DFT results

r²SCAN+rVV10 predicts that antipolar orthorhombic (Pbca) HfO2 co-doped with 6.25 cat.% Al and 6.25 cat.% Ta (polar-phase (001) in-plane lattice, ε∥ = 0%, this phase in its lowest-energy epitaxial orientation, single quasirandom Hf28Al2Ta2O64 supercell) (remark: not checked against measurements) has a shortest edge of the pseudocubic cell of 4.979 Å, a middle edge of the pseudocubic cell of 5.003 Å and a longest edge of the pseudocubic cell of 5.233 Å.
LDA gives antipolar orthorhombic Pbca Hf0.5Zr0.5O2 with a barium cation fraction of 3.12% and a compensating oxygen-vacancy concentration of 1.56% of O sites (polar-phase (111) in-plane lattice, ε∥ = +2%, this phase in its lowest-energy epitaxial orientation, single quasirandom Zr16Hf15BaO63 supercell) (remark: not checked against measurements) a shortest edge of the pseudocubic cell of 5.034 Å, a middle edge of the pseudocubic cell of 5.086 Å and a longest edge of the pseudocubic cell of 5.259 Å.
r²SCAN predicts that m-ZrO2 (space group P21/c) with substitutional La at 6.25% and Sc at 6.25% of cation sites plus charge-compensating vacancies at 3.12% of O sites (relaxed lattice parameters and positions (zero stress), one Zr28La2Sc2O62 SQS, no configurational averaging) (remark: not checked against measurements) has a shortest edge of the pseudocubic cell of 5.189 Å, a middle edge of the pseudocubic cell of 5.240 Å and a longest edge of the pseudocubic cell of 5.331 Å.
r²SCAN+rVV10 gives non-polar orthorhombic (Pbcn) Hf0.5Zr0.5O2 with Al on 6.25% of the cation sites and F on 3.12% of the anion sites (stress-free, one quasi-random Hf15Zr15Al2O62F2 cell) (remark: not checked against measurements) a shortest edge of the pseudocubic cell of 4.934 Å, a middle edge of the pseudocubic cell of 5.165 Å and a longest edge of the pseudocubic cell of 5.634 Å.
PBEsol gives HfO2 in the tetragonal P42/nmc structure with Na replacing 6.25% of the cations, charge-balanced by vacancies on 4.69% of the O sites (relaxed lattice parameters and positions (zero stress), one Hf30Na2O61 SQS, no configurational averaging) (remark: not checked against measurements; the tetragonal cell is distorted, and is tetragonal only on average) a shortest edge of the pseudocubic cell of 5.075 Å, a middle edge of the pseudocubic cell of 5.085 Å and a longest edge of the pseudocubic cell of 5.115 Å.
PBEsol gives m-ZrO2 (space group P21/c) with substitutional Y at 3.12% and Gd at 3.12% of cation sites plus charge-compensating vacancies at 1.56% of O sites (relaxed lattice parameters and positions (zero stress), one Zr30YGdO63 SQS, no configurational averaging) (remark: not checked against measurements) a shortest edge of the pseudocubic cell of 5.165 Å, a middle edge of the pseudocubic cell of 5.216 Å and a longest edge of the pseudocubic cell of 5.323 Å.
LDA gives antipolar orthorhombic (Pbca) HfO2 with uncompensated vacancies on 3.12% of the O sites (clamped to the polar phase's (001) plane at -2% biaxial strain, in its own lowest orientation, Hf32O62 cell) (remark: not checked against measurements) a shortest edge of the pseudocubic cell of 4.874 Å, a middle edge of the pseudocubic cell of 5.079 Å and a longest edge of the pseudocubic cell of 5.176 Å.
r²SCAN+rVV10 predicts that aluminum- and yttrium-doped HfO2 in the nonpolar Pbcn o-phase (3.12% and 3.12% of cation sites, respectively) with a compensating oxygen deficiency of 1.56% of the O sites (relaxed lattice parameters and positions (zero stress), one Hf30AlYO63 SQS, no configurational averaging) (remark: not checked against measurements) has a shortest edge of the pseudocubic cell of 4.942 Å, a middle edge of the pseudocubic cell of 5.181 Å and a longest edge of the pseudocubic cell of 5.639 Å.
HSE06 gives tetragonal (P42/nmc) HfO2 with S on 6.25% of the anion sites (stress-free, Hf32O60S4 cell) (remark: not checked against measurements; the tetragonal cell is distorted, and is tetragonal only on average) a shortest edge of the pseudocubic cell of 5.152 Å, a middle edge of the pseudocubic cell of 5.161 Å and a longest edge of the pseudocubic cell of 5.305 Å.
r²SCAN+rVV10 gives antipolar orthorhombic (Pbca) ZrO2 with Se on 6.25% of the anion sites (stress-free, Zr32O60Se4 cell) (remark: not checked against measurements) a shortest edge of the pseudocubic cell of 5.113 Å, a middle edge of the pseudocubic cell of 5.157 Å and a longest edge of the pseudocubic cell of 5.359 Å.
PBEsol gives polar orthorhombic (Pca21) Hf0.5Zr0.5O2 with Al on 6.25% of the cation sites and Ta on 6.25% of the cation sites (clamped to the polar phase's (001) plane at -2% biaxial strain, in its own lowest orientation, one quasi-random Hf14Zr14Al2Ta2O64 cell) (remark: not checked against measurements) a shortest edge of the pseudocubic cell of 4.896 Å, a middle edge of the pseudocubic cell of 5.138 Å and a longest edge of the pseudocubic cell of 5.255 Å.
r²SCAN predicts that antipolar orthorhombic Pbca Hf0.25Zr0.75O2 with a barium cation fraction of 3.12% and a compensating oxygen-vacancy concentration of 1.56% of O sites (relaxed lattice parameters and positions (zero stress), one Zr24Hf7BaO63 SQS, no configurational averaging) (remark: not checked against measurements) has a shortest edge of the pseudocubic cell of 5.041 Å, a middle edge of the pseudocubic cell of 5.123 Å and a longest edge of the pseudocubic cell of 5.284 Å.
r²SCAN gives Hf0.5Zr0.5O2 + 6.25 at.% Sn (cation basis), orthorhombic Pbca, antipolar (polar-phase (111) in-plane lattice, ε∥ = -2%, this phase in its lowest-energy epitaxial orientation, single quasirandom Hf15Zr15Sn2O64 supercell) (remark: not checked against measurements) a shortest edge of the pseudocubic cell of 4.993 Å, a middle edge of the pseudocubic cell of 5.046 Å and a longest edge of the pseudocubic cell of 5.215 Å.
PBEsol predicts that Ga-doped orthorhombic Pbcn Hf0.75Zr0.25O2 with 6.25% of cation sites doped and charge-compensating O vacancies on 1.56% of O sites (relaxed lattice parameters and positions (zero stress), one Hf23Zr7Ga2O63 SQS, no configurational averaging) (remark: not checked against measurements) has a shortest edge of the pseudocubic cell of 4.925 Å, a middle edge of the pseudocubic cell of 5.174 Å and a longest edge of the pseudocubic cell of 5.657 Å.
PBEsol gives Sr+Mo co-substituted HfO2 with the tetragonal P42/nmc structure (cation-site fractions: 3.12% Sr, 3.12% Mo) (relaxed lattice parameters and positions (zero stress), one Hf30SrMoO64 SQS, no configurational averaging) (remark: not checked against measurements; the tetragonal cell is distorted, and is tetragonal only on average) a shortest edge of the pseudocubic cell of 5.067 Å, a middle edge of the pseudocubic cell of 5.076 Å and a longest edge of the pseudocubic cell of 5.198 Å.
r²SCAN+rVV10 gives polar orthorhombic (Pca21) ZrO2 with Gd on 12.5% of the cation sites and compensating vacancies on 3.12% of the O sites (clamped to the polar phase's (111) plane at 0% biaxial strain, in its own lowest orientation, one quasi-random Zr28Gd4O62 cell) (remark: not checked against measurements) a shortest edge of the pseudocubic cell of 5.115 Å, a middle edge of the pseudocubic cell of 5.174 Å and a longest edge of the pseudocubic cell of 5.290 Å.